DFT results

Bi2Sc2Se4TeS (C2/m) by LAK (remark: doubtful: it includes the strain energy of another functional's geometry) → alloy formation enthalpy from the C2/m parent compounds Bi4Se4TeS and Sc4Se4TeS 29.73 meV/atom